compound & symmetry & theory & bulk modulus [GPa] \\
\hline
Hf3Ni3Sb4 & I-43d & r2SCAN+rVV10 & 139 \\
Ga4GeTe3 & Pm-3m & r2SCAN+rVV10 & 59 \\
palmierite-type Ba3Nb2O8 & - & DFT-r2SCAN & 74 \\
Pb7TeBr12 & R-3 & r2SCAN+rVV10 & 11 \\
La2InSb4 & P-4m2 & r2SCAN+rVV10 & 56 \\
Cu2CdSiS4 & Pmn21 & DFT-r2SCAN & 80 \\
CuIn3As2Se2 & P-4m2 & r2SCAN+rVV10 & 62 \\
Ti5NbC3 & C2/m & DFT-r2SCAN & 147 \\
Y4AgZn3 & R-3m & r2SCAN+rVV10 & 69 \\
MnIrCl6 & Fm-3m & DFT-r2SCAN & 45 \\
L10 NiPt & P4/mmm & DFT-r2SCAN & 234 \\
Na2Ti6O13 & C2/m & DFT-r2SCAN & 129 \\
HfBi & Cmcm & DFT-r2SCAN & 94 \\
Ta2C & P-31m & DFT-r2SCAN & 283 \\
Ti6GaSb & Amm2 & DFT-r2SCAN & 121 \\
Pb2OSe & P21/m & DFT-r2SCAN & 23 \\